## bare monoclinic HfO2(001), ordered monolayer of the amine C4H11N (R-NH2 → RNH2*, R = butyl), 2.53 molecules per nm², 2 per cell
rev-vdW-DF2 results
remark: this kind of calculation missed its lab check; includes a rearrangement of the surface
monolayer thickness (top atom of the uncoated surface to top atom of the molecules, excluding H): 3.6 angstrom

## Cu(111) (clean surface), ordered monolayer of the thiol C8H18S (R-SH → RS* + ½ H2, R = octyl), packing density 3.64 molecules/nm², 1 per supercell
rev-vdW-DF2 results
remark: this kind of calculation missed its lab check; without the metal adatoms that real thiolates bind
monolayer thickness (top atom of the uncoated surface to top atom of the molecules, excluding H): 8.2 angstrom